Computed values

* NbWMo2 in Imm2, No. 44: HSE12s density of states within about 0.2 eV of the Fermi energy 0.360 states/eV per atom, mean magnitude of the group velocity on the Fermi surface 8.571 10⁵ m/s
* cubic calcium zirconium hexafluoride in Fm-3m, No. 225: HSE06+BSE binding energy of the first direct exciton 3.711 eV, photon energy of the first optically allowed exciton resonance 6.316 eV, index of refraction n at a wavelength of 589 nm accounting for electron-hole attraction 1.466
* Ta2Mo in Cmcm: HSEsol+SOC density of states within about 0.2 eV of the Fermi energy 0.629 states/eV per atom
* MgMo2O4 in Fd-3m, No. 227, under 6 GPa pressure: DFT-r2SCAN (remark: without LO-TO splitting) highest Γ-point phonon frequency 779 cm^-1